formula; case; functional; remark; result
OH/H-terminated Si(100)-(2×1) (one of each per dimer, all OH on the same side of the dimer row); "surface Si atom (bonded to H and 2 Si, and to C of the adsorbate; 1.4 Å below the adsorbate-free surface's top heavy atom) beside reacted C2H4 (inserted into a surface Si-Si bond), θ = 0.85 nm⁻²"; r2SCAN on r2SCAN+rVV10 geometries; other products may be lower; "Bader atomic charge q(Si) in the electronic ground state 1.32 e; Si Bader charge (core-hole state, incl. hole charge) -0.02 e"
amorphous SiO2 with 4.1 OH groups/nm²; "Si atom (in a molecule with no bond to the surface; bonded to H and 3 N) of intact adsorbed SiH(NMe2)3, θ = 0.69 nm⁻²"; r2SCAN on r2SCAN+rVV10 geometries; "one small patch, and a learned potential made the glass; the surface is metastable, as it has a lower form"; "Bader atomic charge q(Si) in the electronic ground state 2.97 e; Si Bader charge (core-hole state, incl. hole charge) 2.72 e; change in adsorbate Bader electron population from the ground state to the core-hole state (overestimates electron transfer) 0.08"
β-Si3N4(0001) termination carrying 6.0 NH2 + 6.0 NH per nm²; "Si atom (in ClHSi; bonded to H and Cl, and to N of the surface) of the adsorbed product of the step N-SiH2Cl* + H → N-SiHCl* + H2 (earlier: SiH2Cl2 binds at N-H and loses Cl as HCl), θ = 0.67 nm⁻²"; r2SCAN on r2SCAN+rVV10 geometries; "the product may have lower forms; less sure, as electrons probably drifted into a level that the hole pulls down"; "Si Bader charge (core-hole state, incl. hole charge) 1.71 e; local spin magnetic moment on Si in the core-hole state 0.19 μB; change in adsorbate Bader electron population from the ground state to the core-hole state (overestimates electron transfer) 0.66"